Computed values

| Compound | Space group | Case | Theory | Remark | ⁷⁵As NQCC [MHz] | Electric field gradient asymmetry parameter | Atomic spin population (Voronoi partitioning) [electrons] | Integrated s spin density inside the atomic PAW sphere [electrons] | l = 1 component of the spin population in the atom's PAW sphere [electrons] | Integrated d spin density inside the atomic PAW sphere [electrons] |
|---|---|---|---|---|---|---|---|---|---|---|
| zinc-blende GaAs | F$\bar{4}$3m, cubic | $\mathrm{Sn_{Ga}}$-$\mathrm{Va_{As}}$ associate, charge +1, spin 1/2, about Cs symmetry, nucleus: As with 4 Ga at 2.44 to 2.50 Å, 2.5 Å from the atom with the most spin | HSE06 | this charge is never the stable one | 18.1 | 0.59 | 0.051 | 0.005 | 0.019 | 0.002 |